TiRu2Al in P4/mmm, (110) surface, 4.3 Å film by LDA (remark: doubtful: it includes the strain energy of another functional's geometry) → specific surface energy 2.75 J m-2
trigonal Mg<sub>2</sub>In<sub>7</sub> in P-31m by LDA (remark: doubtful: it includes the strain energy of another functional's geometry) → enthalpy of formation -0.04 eV atom⁻¹
tetragonal Ca<sub>4</sub>GeTe<sub>5</sub> in I4 by LDA → directionally averaged hole effective mass (harmonic mean) 0.682 m_e
rhombohedral ScMoO<sub>2</sub>(11-20) surface in R-3m, 4.5 Å thick layer by vdW-DF-cx (remark: doubtful: a missing or small moment may come from starting with too little spin, or none) → theoretical band gap 0.00 eV
tetragonal WFePt<sub>2</sub>(1 0 0) surface in I4/mmm, 7.5 Å thick layer by HSE06 → electron work function 4.91 eV
monoclinic Pb<sub>3</sub>Zn<sub>2</sub>S<sub>5</sub> in C2/m by r2SCAN+rVV10 → enthalpy of formation -0.68 eV atom⁻¹
Zn4CuNiSe8 in F-43m by PET-OMat-S (machine-learned potential) → volume 20.8 Å³ per atom
orthorhombic Sr<sub>2</sub>Cu<sub>3</sub>O<sub>5</sub>(1 0 0) surface in Cmmm, 3.9 Å thick layer by r2SCAN+D3(BJ) → mean density of states in a window of roughly ±0.2 eV centred on E<sub>F</sub> 0.451 states/eV per atom
rhombohedral Mg<sub>2</sub>Zn<sub>5</sub>S<sub>6</sub>Se in R3m, point defect In<sub>Zn</sub> (site 5 of 5), site fraction 1/15 by vdW-DF2 (remark: doubtful: it includes the strain energy of another functional's geometry) → substitution energy E<sub>sub</sub> 1.55 eV
trigonal Cd<sub>4</sub>Zn<sub>4</sub>S<sub>5</sub>Te<sub>3</sub> in P3m1, point defect Br<sub>S</sub> (site 5 of 5), site fraction 1/15 by r2SCAN → lattice constant a 4.213 Å, c-axis length 27.38 Å, average distance from the impurity site to the 4 nearest atoms 2.895 Å, relative variation of the volume per atom 2.019 %
rhombohedral MgHg<sub>3</sub>S<sub>3</sub>Se(11-20) surface in R3m, 8.3 Å thick layer by HISS+SOC → theoretical direct gap E<sub>g</sub>,dir 2.215 eV
trigonal Ti<sub>3</sub>VC<sub>2</sub>P<sub>2</sub> in P3m1 by rev-vdW-DF2 → mean density of states in a window of roughly ±0.4 eV centred on E<sub>F</sub> 0.475 states/eV per atom
Ta5Nb3O12 in P1 by PBEsol → volume 13.5 Å³ per atom
Ca2ZrPd9 in P4/mmm, Pt substituting for Pd (site 3 of 4), 1 in 18 by PBEsol → mean density of states in a window of roughly ±0.4 eV centred on E<sub>F</sub> 0.685 states/eV per atom
trigonal HgSbP in P3m1, point defect S<sub>Sb</sub>, site fraction 1/9 by MS0 → substitution energy E<sub>sub</sub> 0.87 eV
monoclinic BaTiS<sub>4</sub>(0 0 1) surface in C2/c, 11.1 Å thick layer by PBEsol → electron affinity (EA) 4.01 eV
cubic ZrFeRhGa in F-43m, point defect Zr<sub>Ga</sub><sup>0</sup>, 32-atom simulation cell by r2SCAN → mean density of states in a window of roughly ±0.4 eV centred on E<sub>F</sub> 0.449 states/eV per atom
tetragonal Au<sub>5</sub>AgZn<sub>4</sub>(1 1 0) surface in P4/mmm, 8.6 Å thick layer by N12 → theoretical band gap 0.00 eV
HgZn2S3 in Cmc21, (110) surface, 7.6 Å film by r2SCAN+D4 → specific surface energy 0.47 J m-2
orthorhombic CsCuZrSe<sub>3</sub> in Cmcm, point defect V<sub>Zr</sub><sup>0</sup>, 36-atom simulation cell by vdW-DF-cx (remark: doubtful: the moment doesn't fit the electron count, so bands are partly filled on this k-mesh) → theoretical largest eigenvalue gap in the neighborhood of the Fermi level 0.313 eV, theoretical energy of the lowest unoccupied state relative to the highest occupied state 0.000 eV
trigonal Al<sub>2</sub>PAs in P3m1, point defect V<sub>As</sub><sup>0</sup> (site 4 of 4), 64-atom simulation cell by HSE06 → theoretical energy of the lowest unoccupied state relative to the highest occupied state 0.000 eV
BaCuGa2 in Cmcm, (001) surface, 14.2 Å film by PBEsol (remark: doubtful) → mean density of states in a window of roughly ±0.2 eV centred on E<sub>F</sub> 0.517 states/eV per atom
Ti6GaSn2 in P31m, neutral C interstitial, 27-atom cell by PBEsol → mean density of states in a window of roughly ±0.4 eV centred on E<sub>F</sub> 0.897 states/eV per atom
monoclinic Rb<sub>2</sub>SrSn<sub>2</sub>Se<sub>4</sub> in C2/m by PBEsol → volume 32.1 Å³ per atom
Zr2O in Pnnm, (001) surface, 9.6 Å film by MACE-MPA-0 (machine-learned potential) (remark: doubtful) → specific surface energy 1.69 J m-2
triclinic KHSe<sub>3</sub> in P-1, point defect F<sub>i</sub><sup>0</sup>, 30-atom simulation cell by PBEsol → largest displacement of a host atom 1.274 Å
tetragonal Li<sub>5</sub>PS in P4/mmm, point defect Ge<sub>P</sub>, site fraction 1/8 by SOGGA (remark: doubtful) → M<sub>tot</sub> per cell 0.254 μB, largest atomic spin magnetic moment 0.045 μB
orthorhombic Au<sub>3</sub>In in Pmmn by OFR2 (remark: doubtful: it includes the strain energy of another functional's geometry) → enthalpy of formation -0.14 eV atom⁻¹
trigonal TiTa<sub>2</sub>V<sub>3</sub>C<sub>3</sub> in P3m1, point defect Mn<sub>V</sub> (site 1 of 3), site fraction 1/12 by PBEsol → mean density of states in a window of roughly ±0.4 eV centred on E<sub>F</sub> 0.643 states/eV per atom, spin polarisation of the electronic states near the Fermi level -3.08 %, M<sub>tot</sub> per cell 1.2 μB, largest atomic spin magnetic moment 1.012 μB
Hf3ZrSb2As2 in P3m1, neutral As interstitial, 32-atom cell by HISS → mean density of states in a window of roughly ±0.4 eV centred on E<sub>F</sub> 0.306 states/eV per atom
tetragonal Sr<sub>2</sub>IrCoSi<sub>2</sub> in P-4m2, point defect Ar<sub>i</sub><sup>0</sup>, 24-atom supercell, elemental reference states by LDA (remark: doubtful: it includes the strain energy of another functional's geometry) → ΔE<sub>f</sub> 1.13 eV
monoclinic SbSe<sub>2</sub> in C2/m, sheet, 4 layers thick by HSE06+D3 → theoretical direct gap E<sub>g</sub>,dir 1.608 eV